Computed values

formula & space group & system & functional & remark & result \\
\hline
a-In-Zn-O (cation ratio In:Zn = 1:2) & - & O atom (bonded to 2 In and 2 Zn at 1.95 to 2.20 Å), defect-free, quenched sample 3 & r2SCAN & such values missed their lab check; a learned potential made the glass & quadrupole coupling C_Q of ¹⁷O 1.79 MHz; field-gradient asymmetry η 0.56 \\
initially bare amorphous HfO$_2$, with O replaced by 2 Cl at 5.0 per nm² & - & recoil ejection of HfCl3 from the surface, kick along the outward normal to the group HfCl3 as a whole, which has 1 Hf-O and 2 Hf-Cl bonds to the surface and whose Hf lies 1.94 Å below the highest atom, 1.19 nm² cell at 0 K & r2SCAN & a learned potential made the glass & length of its Hf-O bond to the surface (before the kick) 2.24 Å; mean length of its Hf-Cl bonds to the surface (before the kick) 2.67 Å; mean Hf-Cl bond length within the group (before the kick) 2.32 Å; total Bader charge of the group (before the kick) 0.63 e; Bader charge of the kicked Hf (before the kick) 2.38 e; mean Bader charge of the Cl bonded to it (before the kick) -0.67 e \\
amorphous mixed oxide of indium, gallium and zinc in the atomic proportions 1:4:1 & - & O atom (neighbours Ga at 1.80 Å (which has 3 O), Ga at 1.95 Å (5 O), Zn at 1.95 Å (4 O); 2.7 Å from the defect) at an O vacancy (charge +2; the missing O was bonded to 1 In, 1 Ga and 1 Zn; nearest metals Ga at 2.4 Å, Zn at 2.6 Å, In at 2.6 Å, Ga at 2.8 Å and Ga at 2.9 Å) & r2SCAN & such values missed their lab check; a learned potential made the glass & quadrupole coupling C_Q of ¹⁷O 6.64 MHz; field-gradient asymmetry η 0.48 \\
amorphous mixed oxide of indium, gallium and zinc in the atomic proportions 5:1:3 & - & O atom (bonded to 1 In, 1 Ga and 1 Zn; to 1 In, 1 Ga and 2 Zn without the defect; 2.39 Å from the defect) at an O vacancy holding one H (charge +1; as H on metal; the missing O was bonded to 2 In and 2 Zn; nearest metals Zn at 1.9 Å, Zn at 2.0 Å, In at 2.2 Å, In at 2.4 Å and Ga at 3.3 Å) & r2SCAN & not checked against measurements; a learned potential made the glass; without the cell's charged background, about 0.2 eV higher per unit of positive charge; with the core hole its sign may differ & initial-state O 1s binding-energy shift (relative to its element's mean in the defect-free film) 0.18 eV; initial-state O 1s binding-energy shift (relative to the same atom without the defect) -0.44 eV \\
gas-phase formation of CH$_3$N(CH$_3$)SiH$_2$PH$_2$ and H$_2$ from SiH$_3$N(CH$_3$)$_2$ and PH$_3$ by protonolysis & - & - & ωB97M-V//ωB97X-D3(BJ) & - & reaction enthalpy at 298 K -10.2 kJ/mol; Gibbs energy of reaction at 100 °C and 1 bar 3.3 kJ/mol; Gibbs energy of reaction at 200 °C and 1 bar 6.7 kJ/mol; Gibbs energy of reaction at 300 °C and 1 bar 9.8 kJ/mol; Gibbs energy of reaction at 400 °C and 1 bar 12.6 kJ/mol \\
one substitutional Rh at a first-layer N site on TiN(100) & - & Rh relaxes off the site & rev-vdW-DF2 & - & height of Rh above the clean surface's top atoms 1.11 Å; displacement of Rh from the lattice site 1.11 Å; distance from Rh to the nearest Ti 2.54 Å; Bader charge of Rh -1.15 e; largest displacement of a host atom 0.12 Å \\
ScF3(100) at its sixfold site & - & reaction Sc(Me2amd)2* + F* + H(Me2amd)(g) → Sc(Me2amd)3* + HF(g) (Me2amd = N,N'-dimethylacetamidinate) at a top Sc atom (originally bonded to 6 F), 1.62 nm² cell & rev-vdW-DF2//r2SCAN+rVV10 & not checked against measurements; a state may be metastable & reaction energy of the ligand's uptake 1.36 eV \\
uncovered (110) surface of SnO$_2$ with the rutile structure & - & ordered monolayer of the carboxylic acid C12H24O2 (R-COOH → RCOO* + H*, R = undecyl, H* on a surface anion), 3.11 molecules per nm², 2 per cell & rev-vdW-DF2 & not checked against measurements; sensitive to the slab's thickness & reaction energy per molecule (from the uncoated surface and the gas, negative if favourable) -3.10 eV; reaction energy per area (from the uncoated surface and the gas, negative if favourable) -9.6 eV/nm² \\
pseudomorphic Al$_{0.25}$Ga$_{0.75}$N/GaN(0001) & - & interstitial H (charge +1; 2.3 Å into the Al0.25Ga0.75N from the interface at the N face (000-1) of GaN; nearest its centre are H at 0.0 Å, N at 1.0 Å and Ga at 1.9 Å) in a stack & PBEsol on HSE06 geometries & atoms' shifts narrowly missed their lab check; one small model of the interface; the alloy is an ordered stand-in & initial-state N 1s binding-energy shift caused by the defect (one atom 1.0 Å from the defect's centre) 0.74 eV; initial-state Ga 2p binding-energy shift caused by the defect (one atom 1.9 Å from the defect's centre) 1.17 eV; initial-state Al 2p binding-energy shift caused by the defect (one atom 2.3 Å from the defect's centre) 0.32 eV; initial-state Ga 2p binding-energy shift caused by the defect (mean over 2 atoms 2.4 Å from the defect's centre) 0.36 eV; initial-state N 1s binding-energy shift caused by the defect (one atom 2.6 Å from the defect's centre) 0.60 eV; initial-state N 1s binding-energy shift caused by the defect (mean over 2 atoms 2.7 Å from the defect's centre) 0.59 eV \\
Mg$_3$CdTe$_4$ & No. 215 & P replacing Te, an ordered alloy & HSE06 & - & distance from the P atom to its nearest neighbour, Mg (charge +1) 2.48 Å; displacement of the P atom from the lattice site (charge +1) 0.99 Å \\
gas-phase protolysis Co(EtCp)2 + HI → Co(EtCp)I + EtCpH & - & EtCpH: 1-ethylcyclopentadiene & transition-state theory with Eckart tunneling on ωB97M-V//ωB97X-D3(BJ) & this method missed its lab check on rates; needs a change of spin, so may be far slower & log10 of the reaction probability per collision (100 °C, quartet path, high-pressure limit) -12.6; log10 of the reaction probability per collision (200 °C, quartet path, high-pressure limit) -10.7; log10 of the reaction probability per collision (300 °C, quartet path, high-pressure limit) -9.5; log10 of the reaction probability per collision (400 °C, quartet path, high-pressure limit) -8.7 \\
amorphous mixed oxide of indium, gallium and zinc in the atomic proportions 1:3:6 & - & O atom (bonded to 3 Ga at 1.85 to 1.88 Å), defect-free, quenched sample 8 & r2SCAN & such values missed their lab check; a learned potential made the glass & quadrupole coupling C_Q of ¹⁷O 5.81 MHz; field-gradient asymmetry η 0.25 \\
gaseous AlBr3 & - & name: aluminium tribromide & binary-encounter-Bethe (BEB) theory on Hartree-Fock orbitals with an ωB97M-V threshold & this method missed its lab check & peak total electron-impact ionization cross section 13.9 Å² \\
dimerized Si$_{0.5}$Ge$_{0.5}$(100) (2×1) with one H adsorbed on every dimer atom & - & recoil ejection of SiH from the surface, kick along the outward normal to the group SiH as a whole, which has 2 Si-Ge and 1 Si-Si bonds to the surface and whose Si lies 1.50 Å below the highest atom, 1.22 nm² cell at 0 K & HSE06 on r2SCAN geometries & not checked against measurements & frozen-atom removal energy (to take neutral SiH far away with every atom frozen) 6.83 eV \\
Co & No. 194 & cleavage along a (0001) plane decorated with O interstitials, 4.78 O per nm² or 1 per 4 primitive cells of the plane, neutral cell, cut between atomic planes 1.98 Å apart & PBEsol & - & rigid separation energy (rigidly separated, far apart) 3.282 J/m² \\
3C-SiC & - & Cu replacing Si, 3C polytype, charge -2, spin 1/2, about C1 symmetry, nucleus: Si with 4 C at 1.83 to 1.91 Å, 3.05 Å from the atom with the most spin & PBEsol on HSE06 geometries & the isotropic part lacks core polarization & isotropic ²⁹Si hyperfine coupling a 3.43 MHz; axial ²⁹Si hyperfine coupling b (A∥ = a + 2b) -0.66 MHz \\
single P atom adsorbed on Mo(211) & - & - & transition-state theory on RPBE with r2SCAN+rVV10's prefactor & the same calculation in r2SCAN+rVV10 missed its lab check on barriers & rate per path of hopping in the easiest direction (25 °C) 4300 s⁻¹; rate per path of hopping in the easiest direction (100 °C) 280000 s⁻¹; rate per path of hopping in the easiest direction (250 °C) 3.2e+07 s⁻¹; rate per path of hopping in the easiest direction (400 °C) 4.5e+08 s⁻¹ \\
GaAl$_3$P$_4$ & No. 215 & Bi replacing Al, an ordered alloy & r2SCAN with HSE06 band edges & - & zero phonon line (hole capture at charge 0) 1.30 eV; relaxation energy (hole capture at charge 0) 0.13 eV; mean phonon energy (hole capture at charge 0) 41 meV; lower bound on the Huang Rhys factor (hole capture at charge 0) 3.2; classical barrier to nonradiative capture (hole capture at charge 0) 2.59 eV; emission width at 300 K (hole capture at charge 0) 0.21 eV \\
solid Zr2(NMe2)8 & - & molecular crystal, space group C2/c, 2 formula units per primitive cell, hypothetical packing copied from the Hf analogue & r2SCAN-D4//rev-vdW-DF2 & the same calculation in rev-vdW-DF2 missed its lab check on differences between like compounds; melting and decomposition are ignored; this method overstates metal-organics' vapor pressures, on average over tenfold; a very soft mode may overstate the entropy and pressure & log10 of the vapor pressure in Pa (-25 °C) 0.6 \\
TiSi$_2$O$_6$ (amorphous) & - & one Kr atom & PBE0-D3(BJ) on r2SCAN+rVV10 geometries & not checked against measurements; a learned potential made the glass & barrier to permeation (highest point of the easiest path through the glass, relative to the free gas, median over 5 cells) 2.03 eV \\
baddeleyite (ZrO$_2$) & - & interstitial H next to La replacing Zr, charge +1, spin 1/2, about C1 symmetry, nucleus: Zr with 7 O at 2.01 to 2.37 Å, 2.13 Å from the atom with the most spin & HSE06 & a lower, rearranged state exists; the isotropic part is numerically unsure by about 3 MHz; the isotropic part lacks core polarization & isotropic ⁹¹Zr hyperfine coupling a 16.1 MHz \\
slab model of the orthorhombic Pca21 Hf$_{0.5}$Zr$_{0.5}$O$_2$ (010) surface (free-standing, 6 cation layers) & - & polar axis c, Hf and Zr in alternate planes, 2×1 cell, bare, doped with 1 Si for Hf per 53 Å² cell, dopants in the outermost cation layer & r2SCAN+rVV10 & this method missed its lab check & segregation energy from the film's middle (negative if favorable) -1.041 eV per Si \\
Ta atom inserted into amorphous SiO$_2$ & - & charge +2, mean over cells' lowest sites & r2SCAN & a learned potential made the glass & Bader charge of Ta 2.50 e; net spin moment 1 μB \\
growth of solid Ti$_5$Si$_3$ from vapor-phase reactants (5 Ti(CH$_3$)Cl$_3$ + 18 SiH$_4$ → Ti$_5$Si$_3$ + 15 SiH$_3$Cl↑ + 11 H$_2$↑ + 5 CH$_4$↑) & - & - & ωB97M(2) with measured sublimation enthalpies and rev-vdW-DF2's formation energy of the solid & the same calculation in ωB97M-V missed its lab check & reaction enthalpy at 298 K -5.95 eV \\
H_i in a-In-Hf-Zn-O (In:Hf:Zn = 3:1:2) & - & 145-atom sample no. 3 & HSE06 (relaxed in HSE06) + transition-state theory with r2SCAN prefactors & a learned potential made the glass; the activation energy is too high, to judge by measurements on In-Ga-Zn oxides & log10 of the defect's diffusivity in cm²/s (at 100 °C, Fermi level at the conduction band minimum, with trapping at charge -1) -18.3; log10 of the defect's diffusivity in cm²/s (at 200 °C, Fermi level at the conduction band minimum, with trapping at charge -1) -14.8; log10 of the defect's diffusivity in cm²/s (at 300 °C, Fermi level at the conduction band minimum, with trapping at charge -1) -12.5; log10 of the defect's diffusivity in cm²/s (at 400 °C, Fermi level at the conduction band minimum, with trapping at charge -1) -10.9 \\
a bilayer of α-In2Se3-type In2Te3 (fourfold side down) on α-In2Se3-type In2Te3 (fourfold side up) in AcBbA AcCbA stacking & - & sites lettered from the bottom, anions in capitals & HSE06-D3(BJ) on r2SCAN+rVV10 geometries & not checked against measurements; sensitive to the layer spacing, which this method didn't relax & energy relative to AcBbA BaAcB stacking 173.50 meV per unit cell \\
dissociation of adsorbed Ni(CH$_2$CHCH$_2$)$_2$ into adsorbed Ni(CH$_2$CHCH$_2$) and CH$_2$CHCH$_2$ on mixed Al/Ni-terminated NiAl(110) precovered with 12.8 aluminum atoms per nm² & - & 0.94 nm² cell & rev-vdW-DF2 & this method missed its lab check on clean surfaces' barriers; the surface itself rearranges & activation barrier from the adsorbed reactant 0.04 eV; energy of the transition state relative to the gas-phase reactant -1.95 eV \\
TiSi$_2$ & No. 70 & bound I–vacancy pair, with the vacancy on the Si site,, I next to 5 Ti and 9 Si, including the vacancy's formation, I taken from HI with release of H2, removed Si referred to the pure element & PBEsol on rescaled r2SCAN geometries & not checked against measurements & solution energy (without zero-point energy) 2.31 eV; solution energy (with zero-point energy from r2SCAN) 2.33 eV \\
exchange reaction Ga(C$_2$H$_5$)(CH$_3$)$_2$(g) + Zn(C$_2$H$_5$)$_2$(g) → Ga(C$_2$H$_5$)$_2$(CH$_3$)(g) + Zn(C$_2$H$_5$)(CH$_3$)(g) & - & - & PBE0-D3(BJ) on a saddle from the learned potential OrbMol-v2 & not checked against measurements; DFT didn't confirm this saddle & transition-state electronic energy relative to the separated reactants (singlet path) -33.2 kJ/mol \\
alpha-quartz SiO2 & P3221 & Hf on Si's site next to Hf on Si's site, charge -1, spin 1/2, about C1 symmetry, nucleus: Hf with 4 O at 1.95 to 1.98 Å, part of the defect and with the most spin & DD-PBE0 on HSE06 geometries & - & net spin on the atom (in its Voronoi cell) 0.400 electrons \\
SiO2 on Si(001) & - & Si dangling bond (backed by three Si, a model of the Pb1 centre) with added S (charge -1; at the interface; nearest its centre are S at 1.0 Å, Si at 1.0 Å and Si at 2.5 Å) in a stack & PBEsol on HSE06 geometries & atoms' shifts narrowly missed their lab check; one small model of the interface & initial-state Si 2p binding-energy shift caused by the defect (one atom 1.0 Å from the defect's centre) -0.48 eV; initial-state Si 2p binding-energy shift caused by the defect (one atom 2.5 Å from the defect's centre) -0.61 eV; initial-state Si 2p binding-energy shift caused by the defect (one atom 3.0 Å from the defect's centre) -0.46 eV; initial-state Si 2p binding-energy shift caused by the defect (one atom 3.1 Å from the defect's centre) -0.47 eV; initial-state Si 2p binding-energy shift caused by the defect (one atom 3.4 Å from the defect's centre) -0.39 eV; initial-state O 1s binding-energy shift caused by the defect (one atom 3.4 Å from the defect's centre) -0.47 eV \\
clean Rh(111) & - & ordered monolayer of the phosphonic acid C8H19O3P (R-PO(OH)2 → RPO3H* + ½ H2, R = octyl), 3.22 molecules per nm², 1 per cell & BEEF-vdW on rev-vdW-DF2 geometries & not checked against measurements & reaction energy per molecule (from the uncoated surface and the gas, negative if favourable) -1.55 eV; work function of the uncoated surface 5.37 eV \\